First-principles data

| crystal | symmetry | system | theory | volume [Å³ per atom] |
|---|---|---|---|---|
| Na2TaNbO6 | #225 | - | MACE-MPA-0 (machine-learned potential) | 12.8 |
| GaAl3O6 | #146 | (0001) in-plane biaxial strain of +0.8% | DFT (PBE) | 9.2 |
| Cr2SbP2 | #194 | - | rev-vdW-DF2 | 14.8 |
| In3BP4 | #215 | - | DFT-LDA | 20.6 |